First-principles data

formula & method & reacting Sn-Cl bond length in reactant 1 [Å] & MBO of the reacting Sn–Cl bond in reactant 1 & Hirshfeld charge of Sn in the first reactant [e] & H–Si interatomic distance for the bond undergoing reaction in the second reactant [Å] & second-reactant Mayer bond order for the H–Si bond that undergoes reaction \\
\hline
silylation channel of the gas-phase SnCl$_{2}$ + SiH$_{2}$Cl$_{2}$ reaction leading to Sn(SiHCl$_{2}$)Cl + HCl & ωB97X-D3(BJ) & 2.35 & 1.01 & 0.49 & 1.47 & 0.94 \\